{"formula": "W3MoSe4Te4", "sg": "P-6m2", "case": "Sb substituting for Mo, 1 in 4", "xc": "rVV10", "remark": "doubtful", "total spin moment m_s of the cell [μB]": 0.217, "maximum atom-resolved spin moment [μB]": 0.057}